Simulation summary

Compound, Case, Method, Remark, in-plane surface stress τ in the direction of the 10.17 Å cell vector (positive in tension) [N/m], Surface stress perpendicular to the 10.17 Å cell edge (tensile positive) [N/m], Absolute in-plane shear surface stress parallel to the 10.17 Å cell edge [N/m]
polar o-phase (Pca21) ZrO₂ (110) film with 8 layers of metal ions and vacuum on both sides, "polar axis c, 2×1 cell, bare", r²SCAN+rVV10, not checked against measurements, -2.32, 0.76, 0.02